[r2SCAN meta-GGA] an extra Bi atom in organosilicate glass (SiCOH) with CH2 as a quarter of its bridges, charge -1, mean over cells' lowest sites (remark: the glass is a bond-switching model): Bader effective charge of Bi, positive for electron loss = 0.12 e, total magnetization = 0 μB
[r2SCAN meta-GGA] amorphous Ta2N with one added Bi atom, relaxed from the largest voids, mean over sites (remark: a learned potential made the glass): q_Bader(Bi) at the lowest-barrier saddle point = -0.86 e, QTAIM atomic volume of Bi at the saddle point of the hop with the smallest migration barrier = 26.3 Å3, μ(Bi) at the saddle point, lowest-barrier hop = 0.0 μB, shortest interatomic distance to Bi at the saddle point of the minimum-barrier jump = 2.68 Å
[r2SCAN meta-GGA] amorphous TaN with one added Bi atom, relaxed from the largest voids, mean over sites (remark: a learned potential made the glass): q_Bader(Bi) at the lowest-barrier saddle point = -0.26 e, QTAIM atomic volume of Bi at the saddle point of the hop with the smallest migration barrier = 25.0 Å3, μ(Bi) at the saddle point, lowest-barrier hop = 0.0 μB, shortest interatomic distance to Bi at the saddle point of the minimum-barrier jump = 2.55 Å
[r²SCAN+rVV10] lone bismuth adatom on suspended monolayer 1H-MoSe2 with one Mo and three of its coordinating Se atoms missing, cut from the upper surface, where it lands from above: Bader effective charge of Bi, positive for electron loss = 0.36 e, Hirshfeld atomic spin moment, Bi = 0.05 μB, total magnetization = 1 μB, shortest Bi-Mo distance = 2.82 Å
[r²SCAN (VASP)] InSb (indium monoantimonide) (space group F-43m, #216), substitutional Bi on the Sb site at the (111) intrinsic stacking fault, charge 0: Q_Bader(Bi), site nearest the fault plane = -0.4 e, d_min(Bi–In) at the site closest to the fault plane = 2.898 Å, off-center displacement of Bi at the site closest to the fault plane = 0.01 Å, Q_Bader(Bi), far from the fault = -0.4 e, distance from Bi to its nearest In neighbor in the bulk-like region far from the fault = 2.894 Å, off-center displacement of Bi far from the fault = 0.00 Å
[r2SCAN meta-GGA] Bi_Ti substitutional defect in amorphous Ti42C17N41, mean over sites (remark: a learned potential made the glass): Bader effective charge of Bi, positive for electron loss = 1.27 e, Bader volume of Bi = 17.6 Å3, magnetic moment on Bi = 0.0 μB, d_min(Bi–X), X = any neighbouring atom = 2.23 Å
[r2SCAN meta-GGA] additional Bi atom in F-doped silica glass (SiOF) with 7% F, charge 0, mean over cells (remark: the glass is a bond-switching model): QTAIM charge of Bi at the start of migration = 0.14 e, N↑ − N↓ in the initial state of migration = 3 μB, distance from Bi to its nearest atom at the start of migration = 3.21 Å, strain energy of the glass in the initial state of migration = 0.06 eV
[r2SCAN meta-GGA] extra Bi atom in OSG (SiCOH) with a methyl group on every Si, charge 0, mean over cells (remark: the glass is a bond-switching model): QTAIM charge of Bi at the transition state of migration = 0.14 e, M_tot at the migration TS = 1.7 μB, dNN(Bi) at the migration transition state = 2.82 Å, elastic strain energy of the glass network at the migration transition state = 1.23 eV
[r²SCAN+rVV10] one Bi adatom on free-standing graphene with a H-saturated four-atom hole (one C and its three neighbours removed), one H per each of 6 edge atoms, where it lands: Bader effective charge of Bi, positive for electron loss = 0.59 e, Hirshfeld atomic spin moment, Bi = 1.08 μB, total magnetization = 1 μB, shortest Bi-C distance = 2.39 Å
[rev-vdW-DF2] Bi adatom on free-standing 1H-TaS2 monolayer with a Ta monovacancy, where it lands: Bader effective charge of Bi, positive for electron loss = 1.07 e, Hirshfeld atomic spin moment, Bi = 0.00 μB, total magnetization = 0 μB, shortest Bi-S distance = 2.56 Å
[r2SCAN meta-GGA] Si (elemental silicon) (space group Fd-3m, #227), cleavage along a (111) plane doped with Bi at Si sites, 1.95 Bi per nm² or 1 per 4 primitive cells of the plane, neutral cell, cut between atomic planes 2.36 Å apart, with Bi on the relaxed surface after cleaving: QTAIM atomic charge q(Bi) = 0.06 e, minimum Bi-Si distance = 2.663 Å, vertical position of Bi with respect to the outermost host atom (positive outward) = 0.31 Å, magnetic moment on the Bi atom = 0.01 μB
[r²SCAN+rVV10] one Bi atom on free-standing monolayer h-BN with a single B vacancy, where it lands: Bader effective charge of Bi, positive for electron loss = 1.58 e, Hirshfeld atomic spin moment, Bi = 0.00 μB, total magnetization = 0 μB, shortest Bi-N distance = 2.10 Å
[r2SCAN meta-GGA] m-zirconium(IV) oxide, Bi-on-Zr substitution, charge +1, atom: Bi with 7 O at 2.08 to 2.33 Å, part of the defect: ground-state Bader charge of Bi = 2.60 e
[r²SCAN+rVV10] single Bi adatom on a free-standing pristine InSe monolayer, where it lands: Bader effective charge of Bi, positive for electron loss = 0.11 e, Hirshfeld atomic spin moment, Bi = 2.56 μB, total magnetization = 3 μB, shortest Bi-Se distance = 3.61 Å
[r²SCAN+rVV10] one Bi atom on a free-standing octahedral (1T) ZrS2 monolayer missing one S atom from the upper face and a nearest S atom from the lower face, where it lands: Bader effective charge of Bi, positive for electron loss = -0.87 e, shortest Bi-Zr distance = 2.92 Å